First-principles data

| crystal | case | theory | remark | result |
|---|---|---|---|---|
| nitrogen substituting for oxygen in amorphous indium gallium zinc oxide (In:Ga:Zn = 1:2:1) | charge state q = 0, N with one Ga neighbor at 1.92 Å and In neighbors at 2.11 and 2.19 Å | r2SCAN meta-GGA | a learned potential made the glass | AIM charge q(N) of that atom -1.14 e |
| amorphous phase of AlN | reaction Al-N + HBr → Al-Br + H-N of one molecule with one Al-N bond, one representative bond of length 1.9 Å between the attacked Al (bound to 4 N) and the departing N (bound to 4 Al, at 112°, 116° and 121° to the bond) | PBE0-D3(BJ) on r2SCAN+rVV10 geometries | a learned potential made the glass | calculated Γ-point band gap of the cell before the molecule is introduced 4.45 eV |